DFT results

Compound & Symmetry & Case & Theory & Remark & ΔE_f [eV] \\
\hline
ordered In₀.₅Ga₀.₂₅Al₀.₂₅As & #160 & neutral antisite Al on the In sublattice (Al_In) (site 1 of 2), relative to the pure elements, supercell of 32 atoms & PBEsol+D3(BJ) & doubtful: it includes the strain energy of another functional's geometry & -0.37 \\
ordered PbSe₀.₅Te₀.₅ & #59 & neutral interstitial Pb (Pbᵢ), relative to the pure elements, supercell of 32 atoms & DFT (r2SCAN) & - & 2.22 \\
Ge₅Si₂ & #44 & neutral Ge-site vacancy (V_Ge) (site 6 of 6), Ge-rich limit, 28-atom supercell & PET-MAD-S 1.6 (machine-learned potential) & - & 2.81 \\
ordered ScSe₀.₈S₀.₂ & #87 & neutral antisite Sc on the Se sublattice (Sc_Se), relative to the pure elements, supercell of 30 atoms & SCAN+rVV10 & doubtful: it includes the strain energy of another functional's geometry & 6.25 \\
Fe₄RhPt & #216 & neutral O interstitial (Oᵢ), relative to the pure elements, supercell of 24 atoms & hybrid DFT (HSE06) & doubtful: it includes the strain energy of another functional's geometry & 0.52 \\
Cd2Zn2STe3 & Pm & neutral Te-on-S antisite, 32-atom cell, from the pure elements & DFT (PBEsol) & - & 0.68 \\
PbSn₅Se₆ & #12 & neutral Ar interstitial (Arᵢ), relative to the pure elements, supercell of 36 atoms & hybrid DFT (HSE06) & doubtful: it includes the strain energy of another functional's geometry & 2.49 \\
SrZnSb2 & P4/nmm & neutral Sb vacancy (8-fold site), 32-atom cell, from the pure elements & DFT (PBEsol) & doubtful & 1.35 \\